DFT results

| compound | space group | functional | effective Coulomb repulsion μ* at a phonon energy scale of 25 meV |
|---|---|---|---|
| Y<sub>2</sub>Ir<sub>2</sub>Ge | C2/c | a calculation of the electrons' pair interaction (RPA screening on LDA's bands, with Morel-Anderson retardation) | 0.12 |